Computed values

compound	system	method	remark	initial-state oxygen 1s core-electron binding energy minus its mean value in the film without defects [eV]	initial-state oxygen 1s core-electron binding energy minus that of the same atom without the defect [eV]
amorphous InGaZnO4	O atom (bonded to 1 Ga and 2 Zn; to 1 In, 1 Ga and 1 Zn without the defect; 2.91 Å from the defect) at an O vacancy holding one H (charge -1; as H on metal; the missing O was bonded to 1 Ga and 2 Zn; nearest metals Ga at 1.8 Å, Zn at 2.1 Å, In at 2.5 Å, Zn at 3.0 Å and Zn at 3.4 Å)	r²SCAN	not checked against measurements; a learned potential made the glass; metals trap two of the electrons, and in HSE06 such forms are almost never as stable as charge +1; includes a lasting rearrangement of the glass; without the cell's charged background, about 0.2 eV higher per unit of positive charge; with the core hole its sign may differ	-0.45	-0.72
amorphous In-Ga-Zn oxide (In:Ga:Zn = 1:1:2)	O atom (bonded to 1 In and 3 Zn; 3.52 Å from the defect) at interstitial H (charge +1; as a hydroxyl; nearest metals Ga at 2.3 Å, Zn at 2.4 Å, Zn at 2.5 Å, Zn at 2.6 Å and In at 3.1 Å)	r²SCAN	not checked against measurements; a learned potential made the glass; without the cell's charged background, about 0.2 eV higher per unit of positive charge; with the core hole its sign may differ	-0.11	0.17
amorphous Ga2O3 (a-Ga2O3)	O atom (bonded to 3 Ga; 3.17 Å from the defect) at an O vacancy holding one H (charge +1; as H on metal; the missing O was bonded to 3 Ga; nearest metals Ga at 1.7 Å, Ga at 2.0 Å, Ga at 2.0 Å, Ga at 2.9 Å and Ga at 3.1 Å)	r²SCAN	not checked against measurements; a learned potential made the glass; without the cell's charged background, about 0.2 eV higher per unit of positive charge; with the core hole its sign may differ	0.14	0.01
amorphous In-Zn oxide (In:Zn = 1:2)	O atom (bonded to 2 In and 2 Zn; 3.00 Å from the defect) at an O vacancy (charge +2; the missing O was bonded to 3 In and 2 Zn; nearest metals Zn at 2.2 Å, In at 2.4 Å, In at 2.4 Å, Zn at 2.4 Å and In at 2.6 Å)	r²SCAN	not checked against measurements; a learned potential made the glass; without the cell's charged background, about 0.2 eV higher per unit of positive charge; with the core hole its sign may differ	-0.11	0.10
amorphous In-Ga-Zn oxide (In:Ga:Zn = 3:1:1)	O atom (of a hydroxyl; neighbours Zn at 1.97 Å (which has 4 O), Ga at 2.07 Å (5 O), Ga at 2.11 Å (5 O); H at 0.978 Å; 0.98 Å from the defect) at an O vacancy holding two H (charge +2; as one H on metal and a hydroxyl; the missing O was bonded to 1 In and 3 Zn; nearest metals In at 2.0 Å, Zn at 2.1 Å, Zn at 2.3 Å, Zn at 2.8 Å and Zn at 3.1 Å)	r²SCAN	not checked against measurements; a learned potential made the glass; without the cell's charged background, about 0.2 eV higher per unit of positive charge; with the core hole its sign may differ	1.02	1.24
amorphous 1:3:2 indium-gallium-zinc oxide	O atom (of a hydroxyl; neighbours Ga at 1.83 Å (which has 4 O), Zn at 2.19 Å (3 O); H at 0.979 Å; 0.98 Å from the defect) at interstitial H (charge -1; as a hydroxyl; nearest metals Ga at 2.3 Å, Zn at 2.5 Å, Ga at 2.8 Å, Zn at 2.8 Å and Ga at 2.9 Å)	r²SCAN	not checked against measurements; a learned potential made the glass; metals trap two of the electrons, and in HSE06 such forms are almost never as stable as charge +1; without the cell's charged background, about 0.2 eV higher per unit of positive charge; with the core hole its sign may differ	0.66	0.40
a-InGaO (In:Ga = 1:1)	O atom (bonded to 2 In and 1 Ga; 3.39 Å from the defect) at an O vacancy holding two H (charge +2; as one H on metal and a hydroxyl; the missing O was bonded to 2 In and 1 Ga; nearest metals Ga at 1.9 Å, In at 2.3 Å, In at 2.3 Å, Ga at 3.6 Å and In at 3.7 Å)	r²SCAN	not checked against measurements; a learned potential made the glass; without the cell's charged background, about 0.2 eV higher per unit of positive charge; with the core hole its sign may differ	-0.35	0.28
amorphous 2:1:1 indium-gallium-zinc oxide	O atom (bonded to 2 In and 1 Zn; to 2 In and 2 Zn without the defect; 3.50 Å from the defect) at an O vacancy (charge 0; the missing O was bonded to 2 In and 2 Zn; nearest metals Zn at 1.6 Å, In at 1.9 Å, In at 2.2 Å, Zn at 2.4 Å and In at 3.5 Å)	r²SCAN	not checked against measurements; a learned potential made the glass; with the core hole its sign may differ	-0.43	-0.32
amorphous 4:2:3 indium-gallium-zinc oxide	O atom (bonded to 2 Ga and 1 Zn; 2.85 Å from the defect) at an O vacancy holding one H (charge -1; as H on metal; the missing O was bonded to 2 In and 1 Ga; nearest metals In at 1.9 Å, In at 2.1 Å, Ga at 2.9 Å, In at 3.1 Å and Ga at 3.2 Å)	r²SCAN	not checked against measurements; a learned potential made the glass; it may ionize in a larger cell; metals trap two of the electrons, and in HSE06 such forms are almost never as stable as charge +1; includes a lasting rearrangement of the glass; without the cell's charged background, about 0.2 eV higher per unit of positive charge; with the core hole its sign may differ	-0.29	-0.17
a-InZnO (In:Zn = 1:1)	O atom (bonded to 2 In and 2 Zn; 2.83 Å from the defect) at an O vacancy holding two H (charge +2; as one H on metal and a hydroxyl; the missing O was bonded to 2 In and 1 Zn; nearest metals Zn at 1.9 Å, In at 2.0 Å, In at 2.3 Å, In at 3.2 Å and In at 3.4 Å)	r²SCAN	not checked against measurements; a learned potential made the glass; without the cell's charged background, about 0.2 eV higher per unit of positive charge; with the core hole its sign may differ	0.56	0.21
amorphous Ga-Zn oxide (Ga:Zn = 1:5)	O atom (bonded to 4 Zn; 2.47 Å from the defect) at interstitial H (charge +1; as a hydroxyl; nearest metals Zn at 2.3 Å, Zn at 2.4 Å, Zn at 2.5 Å, Zn at 2.7 Å and Zn at 2.7 Å)	r²SCAN	not checked against measurements; a learned potential made the glass; includes a lasting rearrangement of the glass; without the cell's charged background, about 0.2 eV higher per unit of positive charge; with the core hole its sign may differ	-0.18	0.02
amorphous 2:1:2 indium-gallium-zinc oxide	O atom (bonded to 1 In, 1 Ga and 1 Zn; 2.37 Å from the defect) at an O vacancy holding two H (charge 0; as two H on metals; the missing O was bonded to 1 In, 1 Ga and 2 Zn; nearest metals Zn at 2.0 Å, Zn at 2.0 Å, Ga at 2.5 Å, In at 2.8 Å and Zn at 3.1 Å)	r²SCAN	not checked against measurements; a learned potential made the glass; includes a lasting rearrangement of the glass; with the core hole its sign may differ	0.09	-0.32
amorphous 3:2:1 indium-gallium-zinc oxide	O atom (bonded to 3 In and 1 Ga; 3.29 Å from the defect) at interstitial H (charge +1; as a hydroxyl; nearest metals In at 2.5 Å, In at 2.7 Å, In at 2.7 Å, In at 2.9 Å and Ga at 2.9 Å)	r²SCAN	not checked against measurements; a learned potential made the glass; without the cell's charged background, about 0.2 eV higher per unit of positive charge; with the core hole its sign may differ	0.09	-0.02